| Crystal | Space group | System | Functional | Remark | Result | experiment |
|---|---|---|---|---|---|---|
| InMg₅ | Cmmm, orthorhombic | neutral magnesium on the indium site (MgIn), 36-atom cell | SCAN | - | density of states within about 0.4 eV of the Fermi level 0.435 states/eV per atom | - |
| SrCu | - | (11-20) film, about 8 Å thick | HSEsol | - | calculated band gap 0.00 eV | - |
| Eu2Sn2O7 | Fd-3m | - | DFT-PBEsol | - | density of states within about 0.4 eV of the Fermi level 0.801 states/eV per atom; spin polarisation near the Fermi level 99.87 %; largest spin moment on one atom 6.068 μB | - |
| LaO₆PbSb | P312, trigonal | - | hybrid DFT (HSE06) | - | calculated band gap 3.85 eV | - |
| GaSc₄SeTe₂ | P2/m, monoclinic | - | r2SCAN+SOC | - | density of states within about 0.4 eV of the Fermi level 0.385 states/eV per atom | - |
| HfS₄Se₂Sn₂ | C2/m, monoclinic | isolated sheet, 1 layer | HSE12s | - | electron affinity 5.40 eV | - |
| Mn2Pd6Sn | P-1 | Ti substituting for Mn, 1 in 8 | DFT (r2SCAN) | doubtful: it includes the strain energy of another functional's geometry | substitution energy -0.70 eV | - |
| OsSbTe | P2₁/c, monoclinic | - | HSE03 | - | calculated band gap 1.25 eV | - |
| AuIn₄Ni | P4/mmm, tetragonal | (101) face, 7.3 Å film | DFT (r2SCAN) | - | surface energy 0.80 J/m² | - |
| Ba₂Ga₃InMg₄ | P-4m2, tetragonal | cadmium atom occupying a magnesium lattice site (CdMg) (site 2 of 3), 1 in 16 | AM05 | doubtful: it includes the strain energy of another functional's geometry | substitution energy -0.16 eV | - |
| HfZrW2C4 | C2/m | (010) surface, 6.3 Å film | HSE12s | - | calculated band gap 0.00 eV | - |
| PdAg2F5 | C2/c | (100) surface, 10.0 Å film | hybrid DFT (HSE06) | - | calculated band gap 0.00 eV | - |
| CoMnO₄ | C2/m, monoclinic | isolated sheet, 1 layer | r2SCAN+D3(BJ) | - | ionization energy 8.16 eV | - |
| BaF₄H₂O₂Te | Pmn2₁, orthorhombic | (100) face, 8.2 Å film | rMS-RPBEl | - | electron affinity 1.63 eV | - |
| NbS₈Ta₃ | R-3m, rhombohedral | - | HSE06+D3(BJ) | - | calculated band gap 0.00 eV | - |
| Pt₃Se₄Te₂ | - | isolated sheet | DFT (r2SCAN) | doubtful | electron affinity 3.98 eV | - |
| CdLiRbS₂ | I-4m2, tetragonal | neutral lithium vacancy defect (VLi), 25-atom cell, from the pure elements | DFT (r2SCAN) | - | formation energy 3.30 eV | - |
| HfSSe₃Sn | Pm, monoclinic | isolated sheet, 3 layers | MS-B86bl | - | density of states within about 0.2 eV of the Fermi level 0.142 states/eV per atom | - |
| molybdenum mononitride | P31c, trigonal | magnesium atom occupying a molybdenum lattice site (MgMo) (site 1 of 2), 1 in 24 | optB88-vdW | - | density of states within about 0.4 eV of the Fermi level 0.400 states/eV per atom | - |
| Hf₂NiZr | P4/mmm, tetragonal | - | PET-OMat-S (machine-learned potential) | - | bulk modulus 115 GPa | - |
| La2SnI2 | P-3m1 | - | LAK | - | electron effective mass 0.31 electron masses | - |
| Ti3MoSi4 | Cmc21 | (010) surface, 9.9 Å film | HISS+SOC | - | work function 4.27 eV | - |
| BiPdSe | P3m1, trigonal | neutral nitrogen interstitial defect (Nᵢ), 27-atom cell | DFT-PBEsol | - | density of states within about 0.4 eV of the Fermi level 0.447 states/eV per atom | - |
| carbon | Fd-3m, cubic | (111) face, 10.3 Å film, hydrogen-capped | hybrid DFT (HSE06) | - | calculated band gap 3.44 eV | bulk C (diamond, Fd-3m): band gap = 5.48 eV (0 K) |